formula  symmetry  system  theory  result
YRu3Ni2  P6/mmm  -  vdW-DF-cx  DOS near E_F (about ±0.2 eV) 1.074 states/eV per atom
CoCu2Al4  C2/m  (001)-plane biaxial strain: +2%  HISS  DOS near E_F (about ±0.2 eV) 0.284 states/eV per atom; E_strain 3.505 meV per atom; average in-plane normal stress (+ tensile, − compressive) 1.517 GPa